DFT results

compound  symmetry  case  theory  remark  result
CaAu2Ge2  I4/mmm, No. 139  aluminum on the germanium site, site fraction 1/10  DFT-HSE06  -  density of states within about 0.4 eV of the Fermi level 0.285 states/eV per atom
Mo2STe3  C2/m  sheet, 4 layers  rVV10  -  electron affinity 3.98 eV
ordered Cd0.75Zn0.25S0.5Te0.5  P3m1, No. 156  neutral zinc vacancy, periodic cell with 32 atoms  BEEF-vdW  doubtful  net spin moment of the cell 0.223 μB; largest spin moment on one atom 0.054 μB
Pd3SeSTe4  Cm  -  DFT-r2SCAN  -  lattice constant a 12.39 Å; lattice constant b 3.950 Å; lattice constant c 8.677 Å
BaSi4O9  P-6c2  -  DFT-HSE06  doubtful: it includes the strain energy of another functional's geometry  energy of formation -2.98 eV/atom
AgCuIn2Te4  I-42m, No. 121  (100) facet, 6.3 Å thick  DFT-HSE06  -  calculated band gap 1.26 eV
Ba3ScZr2O9  P-3m1, No. 164  neutral barium on the zirconium site, pure-element reservoirs, 30-atom supercell  DFT-r2SCAN  doubtful: it includes the strain energy of another functional's geometry  defect formation energy 8.09 eV
SnGe2Si9  Cm  neutral F interstitial, 36-atom cell, from the pure elements  DFT-r2SCAN  -  defect formation energy -1.72 eV
spinel Ni2GeO4  -  hydrogen on the oxygen site, site fraction 1/16  DFT-HSE06  doubtful: it includes the strain energy of another functional's geometry  substitution energy 4.06 eV
vacancy-ordered double perovskite Cs2TeBr6  Fm-3m  Se substituting for Br, 1 in 24  PBEsol+D3  -  net spin moment of the cell 1 μB; largest spin moment on one atom 0.638 μB
ScCo2  Fd-3m, No. 227  neutral scandium on the cobalt site, in the scandium-rich limit, using a cell of 24 atoms  MACE-MPA-0 (machine-learned potential)  -  defect formation energy 1.00 eV
Sr2Bi2O2Te3  C2/m, No. 12  neutral oxygen vacancy, periodic cell with 27 atoms  DFT-r2SCAN  -  largest shift of a host atom 0.315 Å
Ta4CN3  P-6m2, No. 187  -  vdW-DF2  -  density of states within about 0.2 eV of the Fermi level 0.351 states/eV per atom
FePO4  C2221, No. 20  cobalt on the iron site, site fraction 1/4  DD-RSH-CAM  not the ground state  calculated widest gap near the Fermi level 6.486 eV; calculated gap between filled and empty levels 6.486 eV; net spin moment of the cell 19 μB; largest spin moment on one atom 4.319 μB
BaSr2Ag6  P6/mmm  neutral Ag interstitial, 27-atom cell  DFT-r2SCAN  -  largest shift of a host atom 1.127 Å
TaAs  I41md, No. 109  copper on the tantalum site, site fraction 1/18  DFT-r2SCAN  -  substitution energy 3.15 eV
Sb2S3  -  neutral S vacancy (site 2 of 3) in a sheet, 30-atom cell  DFT-r2SCAN  -  electron affinity 3.85 eV
Hf4BN2  Cmcm, No. 63  phosphorus on the nitrogen site, site fraction 1/12  BEEF-vdW  doubtful: it includes the strain energy of another functional's geometry  substitution energy 2.40 eV
Ga2Al2NP3  P3m1, No. 156  carbon on the phosphorus site (next to 1 Al and 3 Ga), 16.7% C-doped  DFT-PBEsol  doubtful  net spin moment of the cell 0.107 μB; largest spin moment on one atom 0.021 μB
TiTaAl  -  (10-10) film, about 8 Å thick, with Cd for the outermost Al  DFT-PBEsol  -  density of states within about 0.2 eV of the Fermi level 0.974 states/eV per atom
VCdI4  C2/m  sheet, 1 layer  DFT (LDA)  -  ionization energy 4.79 eV
SnPt2O6  C2/m  sheet, 2 layers  HISS+SOC  -  calculated band gap 4.39 eV
Sc4C2F3  -  sheet  DFT-r2SCAN  -  work function 3.67 eV
SnZrBr6  C2/m, No. 12  two-dimensional structure, N = 2 layers  r2SCAN+D3(BJ)  -  electron affinity 4.37 eV
V8W  I4/mmm  -  MACE-MPA-0 (machine-learned potential)  without LO-TO splitting  top optical phonon 261 cm-1
PdCuAl2  P4/mmm, No. 123  platinum on the copper site, site fraction 1/8  GAM  -  density of states within about 0.4 eV of the Fermi level 0.217 states/eV per atom
ScHf2Zn9  C2/m  -  DFT-HSE06  doubtful: it includes the strain energy of another functional's geometry  energy of formation -0.21 eV/atom
CaMgY2  P4mm, No. 99  neutral yttrium vacancy (next to 4 Mg and 8 Y), periodic cell with 32 atoms  HISS  -  density of states within about 0.4 eV of the Fermi level 1.045 states/eV per atom
ScZrP2  R-3m, No. 166  (11-20) facet, 5.5 Å thick  PET-OMAD-S (machine-learned potential)  -  surface energy 1.80 J/m2
Pb7Se6Te  P-1, No. 2  neutral selenium vacancy (site 2 of 3), pure-element reservoirs, 28-atom supercell  AM05  doubtful: it includes the strain energy of another functional's geometry  defect formation energy 2.45 eV
Pt3TeSe4S  Cm, No. 8  -  r2SCAN+D3(BJ)  -  density 9.137 g/cm³; mean distance to the nearest neighbour 2.492 Å; lattice constant a 12.34 Å; lattice constant b 3.752 Å; lattice constant c 8.412 Å; β of the conventional cell 98.13 °
CdHg3SeTe3  R3m  As substituting for Se, 1 in 4  DFT-PBEsol  doubtful  substitution energy 1.02 eV